DFT results

Calculations on PdCo2NiGe2(11-20) surface [P3m1, no. 156] (4.0 Å slab) with DFT (r2SCAN) yield a density of states within about 0.2 eV of the Fermi energy of 0.530 states/eV per atom, a spin polarization P close to the Fermi level of -18.87 % and a maximum local spin moment of 1.868 Bohr magnetons.
With DFT (r2SCAN), we obtain for MgNi6Ge6(10-11) surface [P6/mmm, no. 191] (3.8 Å slab) a density of states within about 0.2 eV of the Fermi energy of 0.563 states/eV per atom.
With r²SCAN+rVV10, we obtain for RuRhCoAl3(11-20) surface [P3m1, no. 156] (6.2 Å slab) a density of states within about 0.2 eV of the Fermi energy of 0.591 states/eV per atom.
Calculations on the (001) surface of NbNiAs [Pnma] (10.8 Å film) with hybrid DFT (HSE06) yield a density of states within about 0.2 eV of the Fermi energy of 0.351 states/eV per atom.
Calculations on MgY3N(10-10) surface [R-3c, no. 167] (3.9 Å slab) with BEEF-vdW yield a density of states within about 0.2 eV of the Fermi energy of 1.224 states/eV per atom.
With HSE03, we obtain for V9Cu(010) surface [Cmmm, no. 65] (7.9 Å slab) a density of states within about 0.2 eV of the Fermi energy of 0.906 states/eV per atom.
With mBEEF, we obtain for a (11-20) surface slab of LaY4Al2 (slab thickness of about 8 Å, indexed in the ordered cell, Al atoms nearest the surface replaced with In) a density of states within about 0.2 eV of the Fermi energy of 1.115 states/eV per atom.
Calculations on a (100) surface slab of Rb3NiO2 (~9 Å thick) with optB88-vdW yield a density of states within about 0.2 eV of the Fermi energy of 0.925 states/eV per atom, a spin polarization P close to the Fermi level of -90.78 % and a maximum local spin moment of 0.802 Bohr magnetons.